monoclinic mercury iodide Hg5I2 (C2/m, monoclinic); r2SCAN+SOC; spin splitting ΔEVB: 0.00 meV; linear-in-k valence-band spin-splitting parameter: 0.00 eV Å; conduction-electron spin splitting: 0.00 meV; spin-splitting coefficient α for conduction electrons: 0.00 eV Å
C6H6CaCl2N2O (Pc); r2SCAN+rVV10; ΔEf: -0.64 eV/atom
monoclinic Ge2O12STa2 (Cc, monoclinic); r2SCAN; hole effective mass along c: 3.6 mₑ; mh* (∥ b): 7.1 mₑ
tetragonal V-Ni-Zn compound V2Ni9Zn (P4/mmm, tetragonal); r2SCAN; average Bader volume of V: 9.0 Å³; average Bader volume of Ni: 11.3 Å³; average Bader volume of Zn: 10.6 Å³